First-principles data

When LuMgHf<sub>2</sub>N<sub>4</sub> (space group Imma, #74) is calculated with GGA-PBEsol, the net moment is 0.00 μB/atom. When NdTiTaO<sub>6</sub> (space group Pc, #7) is calculated with r²SCANh, of the electrons alone, at long wavelengths, the birefringence is 0.099 and the refractive index is 2.113. When Tl<sub>2</sub>Cu<sub>2</sub>SiSe<sub>4</sub> (space group Ibam, #72) (temperature: 300) is calculated with Boltzmann equation in r²SCAN, the mean width of the phonons, as a share of their frequency, at 300 K by the Boltzmann equation in r2SCAN is 14.79 %. We ran r²SCAN on LiUN<sub>2</sub> (space group I4<sub>1</sub>/amd, #141) and found that its shear modulus is 69 GPa and its Young's modulus is 181 GPa. When LiAl(CN<sub>2</sub>)<sub>2</sub> (space group Pbcn, #60) is calculated with B3LYP, the net moment is 0.00 μB/atom. When Ra<sub>4</sub>PdPt<sub>4</sub>Cd (space group C2/m, #12) is calculated with r²SCAN with the coupling to phonons, the Sommerfeld coefficient γ in r2SCAN is 5.35 mJ/(mol K²). We ran ensemble Monte Carlo (on r²SCAN's valleys corrected by HSE06) on MgIn<sub>2</sub>SiP<sub>4</sub> (space group I-4, #82) and found that its electron mobility along the field by Monte Carlo is 1100 cm²/(V s). We ran r²SCAN+rVV10 on Ba<sub>3</sub>CaCe<sub>3</sub>ThAs<sub>8</sub> (space group R-3m, #166) and found that its density is 5.92 g/cm³, its energy above competing phases is 42 meV/atom and its cohesive energy is 4.79 eV/atom. When thallous oxide (space group P-3m1, #164) (carriers: holes) is calculated with PBEsol, with HSE06's band energies, the hole mobility from full matrix elements, along the best axis is 85 cm²/(V s), the hole mobility in the basal plane, where the crystal is tetragonal, trigonal or hexagonal is 85 cm²/(V s), the hole mobility along c, where the crystal is tetragonal, trigonal or hexagonal is 82 cm²/(V s), the weighted hole mobility is 210 cm²/(V s), the momentum relaxation time of holes is 12 fs and the size of the Seebeck coefficient with 10¹⁸ holes per cm³, by that model is 510 μV/K. We ran Boltzmann equation in r²SCAN+rVV10 on VS3 (space group P21/m) and found that its share of the lattice thermal conductivity that is tunnelling between modes at 300 K by the Boltzmann equation in r2SCAN is 1.75 % and its mean width of the phonons, as a share of their frequency, at 300 K by the Boltzmann equation in r2SCAN is 2.01 %. We ran r²SCAN+rVV10 on NaSbTe<sub>2</sub> (space group Fd-3m, #227) and found that its net moment is 0.00 μB/atom. When Ta<sub>4</sub>Si<sub>2</sub>C<sub>5</sub> (space group R-3m, #166) is calculated with GGA-PBEsol, the density is 11.29 g/cm³, the energy above competing phases is 211 meV/atom and the states at Fermi level is 0.47 per eV per atom. We ran r²SCAN+U on BaBi<sub>2</sub>Co<sub>2</sub>O<sub>8</sub> (space group R-3, #148) and found that its calculated band gap is 0.14 eV. When the (101) surface of ScCuAl<sub>4</sub> (space group P4/mmm, #123) is calculated with r²SCAN, the surface energy is 1.52 J/m2. We ran HSE on MgSnN2 (space group Cmmm) and found that its energy of formation is -0.31 eV/atom. When the (211) surface of sillenite Bi<sub>12</sub>TiO<sub>20</sub> is calculated with r²SCAN, the surface energy is 0.58 J/m2.